{"compound": "H₄SnN₂F₂", "space_group": "C2/m, No. 12", "system": "applied [001]–[010] shear of +2.25%", "method": "GW (G₀W₀@PBE)", "computed band gap [eV]": 5.54}
{"compound": "La3Ni4Si4", "space_group": "Immm", "system": "+0.5% biaxial strain in the (001) plane", "method": "PET-MAD-S 1.6 (machine-learned potential)", "energy relative to the unstrained cell [meV/atom]": 0.406, "mean in-plane stress, positive in tension [GPa]": 0.692}
{"compound": "CSi2O6", "space_group": "C222", "method": "DFT-LDA", "computed band gap [eV]": 5.79}
{"compound": "Cd₄SbB₃O₁₀", "space_group": "Cm, No. 8", "system": "-3% (010) biaxial strain", "method": "HSE06@PBE", "computed smallest direct gap [eV]": 4.056}
{"compound": "α-germanium telluride", "space_group": "R3m, No. 160", "method": "DFT (PBEsol)", "lowest optical phonon at the zone centre (negative if imaginary) [cm⁻¹]": 69.24}
{"compound": "Ni₃Ag₃Sn₂", "space_group": "Pm, No. 6", "system": "+3.6% (001) biaxial strain", "method": "r2SCAN meta-GGA", "computed band gap [eV]": 0.00}
{"compound": "Li₂AgCl₃", "space_group": "Immm, No. 71", "method": "PW91", "mean electron mass [electron masses]": 0.44}
{"compound": "HfMoO5", "space_group": "I4mm", "system": "at 7.5 GPa", "method": "DFT (PBEsol)", "volume [Å³ per atom]": 18.0}
{"compound": "NbW2GeSi5", "space_group": "Cm", "method": "r2SCAN meta-GGA", "lattice constant a [Å]": 8.605, "lattice constant b [Å]": 3.243, "lattice constant c [Å]": 9.787, "density [g/cm³]": 8.838, "mean distance to the nearest neighbour [Å]": 2.624, "β of the conventional cell [°]": 112.1}
{"compound": "BiSbS3", "space_group": "C2/m", "method": "PBE+D3(BJ)", "energy of formation [eV per atom]": -0.38}
{"compound": "IrCoNi2Si4", "space_group": "Pm", "system": "-1.2% biaxial strain in the (001) plane", "method": "SCAN", "density of states within about 0.2 eV of the Fermi level [states/eV per atom]": 0.322}
{"compound": "manganese(II,III) oxide (Mn₃O₄)", "space_group": "I4₁/amd, No. 141", "system": "biaxially strained by +2% in the (100) plane, cell otherwise fixed", "experiment": "unstrained Mn3O4 (hausmannite, I41/amd): ordered moment 3.05 μB (for Mn, 29 K, octahedral B site)", "method": "DFT (PBEsol)", "remark": "not the ground state", "density of states within about 0.4 eV of the Fermi level [states/eV per atom]": 0.218, "spin polarisation near the Fermi level [%]": 59.09, "largest spin moment on one atom [μB]": 3.836, "mean in-plane stress, positive in tension [GPa]": 5.484}
{"compound": "magnesium diselenite (MgSe₂O₅)", "space_group": "C2/c, No. 15", "system": "+1.2% uniaxial deformation along [001]", "method": "PET-OMat-S+D3(BJ) (machine-learned potential)", "volume [Å³ per atom]": 13.5}
{"compound": "GeSi4C5", "space_group": "I-4m2", "system": "+2.4% uniaxial strain along [110], other dimensions held", "method": "DFT (PBEsol)", "mean distance to the nearest neighbour [Å]": 1.912, "shortest distance from Si to its first shell of neighbours [Å]": 1.901, "longest distance from Si to its first shell of neighbours [Å]": 1.910}
{"compound": "Au₂PbPBi", "space_group": "Amm2, No. 38", "method": "DFT (PBE)", "density of states within about 0.2 eV of the Fermi level [states/eV per atom]": 0.429}
{"compound": "orthorhombic SiSe2", "space_group": "Ibam", "method": "GW (G₀W₀@PBE)", "computed smallest direct gap [eV]": 3.414}
{"compound": "ordered GeS₀.₂₅Se₀.₅Te₀.₂₅", "space_group": "Pm, No. 6", "method": "rev-vdW-DF2", "volume [Å³ per atom]": 24.1}
{"compound": "Hf₂ZrCN₂", "space_group": "I4/mmm, No. 139", "method": "MACE-MPA-0 (machine-learned potential)", "remark": "without LO-TO splitting", "top optical phonon [cm⁻¹]": 484}
{"compound": "Mg2PrCu9", "space_group": "P63/mmc", "method": "r2SCAN+D3(BJ)", "net moment [μB per atom]": 0.03}
{"compound": "Pb2HfTiO6", "space_group": "P4mm", "method": "MACE-MPA-0 (machine-learned potential)", "remark": "without LO-TO splitting", "top optical phonon [cm⁻¹]": 776}
{"compound": "NbWSe₂Te₂", "space_group": "P3m1, No. 156", "method": "DFT-LDA", "energy of formation [eV per atom]": -0.48}
{"compound": "CdO", "space_group": "Fm-3m", "experiment": "Debye temperature 255 K (NaCl structure, diffraction, divalent-ion scattering factors, X-ray Debye-Waller factors)", "method": "AM05", "Poisson's ratio (Hill average)": 0.350, "longitudinal speed of sound in a polycrystal [km/s]": 4.975, "transverse speed of sound in a polycrystal [km/s]": 2.389, "elastic Debye temperature [K]": 339.1}
{"compound": "cesium hexafluoroplatinate(IV) (Cs₂PtF₆)", "space_group": "P-3m1, No. 164", "method": "DFT (PBE)", "energy of formation [eV per atom]": -2.18}
{"compound": "WNbC₂", "space_group": "R-3m, No. 166", "system": "in the CrNbC₂ lattice", "method": "DFT (PBE)", "mean distance to the nearest neighbour [Å]": 2.152, "mean distance from the W site to its 6 nearest neighbours [Å]": 2.144}